{"compound": "BiSeBr", "space_group": "Pmn2_1", "method": "derived from G₀W₀@r2SCAN (with r2SCAN's spin-orbit coupling added)", "theoretical absolute deviation of the G0W0 bandgap with spin-orbit coupling from 1.7 eV [eV]": 0.09}
{"compound": "RbGeSiH", "space_group": "Pmn2_1", "method": "derived from G₀W₀@r2SCAN (with r2SCAN's spin-orbit coupling added)", "theoretical absolute deviation of the G0W0 bandgap with spin-orbit coupling from 1.7 eV [eV]": 0.23}
{"compound": "Cd2SnSiP4", "space_group": "I-4", "method": "derived from G₀W₀@r2SCAN (with r2SCAN's spin-orbit coupling added)", "theoretical absolute deviation of the G0W0 bandgap with spin-orbit coupling from 1.7 eV [eV]": 0.33}
{"compound": "Ba2Zn2As2O", "space_group": "C2/m", "method": "derived from G₀W₀@r2SCAN (with r2SCAN's spin-orbit coupling added)", "theoretical absolute deviation of the G0W0 bandgap with spin-orbit coupling from 1.7 eV [eV]": 0.08}